First-principles data

Compound  Symmetry  System  Theory  Remark  Result
Zr6RuS  P-1  -  PET-OMat-S (machine-learned potential)  -  ΔHf -0.46 eV atom⁻¹
hexagonal NdH3O3  -  neutral neodymium vacancy, 28-site supercell, all Δμ = 0 relative to the elemental phases  GGA-PBEsol  -  formation energy E_f 9.71 eV
MgBe2Te3  Cc  gold dopant on a beryllium site (site 1 of 2), sublattice concentration 1/12  WC  doubtful: the moment doesn't fit the electron count, so bands are partly filled on this k-mesh  net magnetic moment of the simulation cell (spin only) 0.648 μ_B; largest atomic spin magnetic moment 0.098 μ_B
TiVCoAl  F-43m  (110) surface, 6.3 Å film  r²SCAN+rVV10  doubtful  workfunction 4.46 eV